Calculated properties

At the PBEsol level, W<sub>4</sub>Cr<sub>5</sub> [I4/mmm, no. 139] shows a formation enthalpy of 0.10 eV per atom. At the r²SCAN level, Pt2BiSbAs2 [P21] shows a formation enthalpy of -0.46 eV per atom. At the r²SCAN level, Br6 Li2 U1 [C2/m] shows a formation enthalpy of -1.82 eV per atom. At the PBEsol level, Ba2Au4SiGeS4Se4 [P2] shows a formation enthalpy of -0.75 eV per atom. According to PBEsol, Gd<sub>2</sub>CuPtAl<sub>8</sub>Ge<sub>4</sub> [C2/m, no. 12] has a formation enthalpy of -0.53 eV per atom. According to PET-MAD-S 1.6 (machine-learned potential), ordered Cd<sub>0.2</sub>Zn<sub>0.8</sub>Se<sub>0.8</sub>Te<sub>0.2</sub> [R3m, no. 160] has a formation enthalpy of -0.76 eV per atom. According to vdW-DF, K<sub>4</sub>Li<sub>3</sub>AgSe<sub>4</sub> [I-42m, no. 121] has a formation enthalpy of -1.26 eV per atom. At the vdW-DF level, Sn<sub>2</sub>CdPb<sub>2</sub>SeTe<sub>4</sub> [Amm2, no. 38] (remark: doubtful: it includes the strain energy of another functional's geometry) shows a formation enthalpy of -0.37 eV per atom. According to MACE-MPA-0 (machine-learned potential), Sc<sub>2</sub>Ni<sub>3</sub>SnGe [Pm, no. 6] has a formation enthalpy of -0.62 eV per atom. According to PBEsol, Al5InSb6 [P31m] has a formation enthalpy of -0.10 eV per atom. According to HSE06, CaAg<sub>2</sub>Ga [Pnma, no. 62] (remark: doubtful: it includes the strain energy of another functional's geometry) has a formation enthalpy of -0.31 eV per atom. According to HSE06, Pd<sub>3</sub>Tl<sub>2</sub>Se<sub>2</sub> [R-3m, no. 166] has a formation enthalpy of -0.47 eV per atom.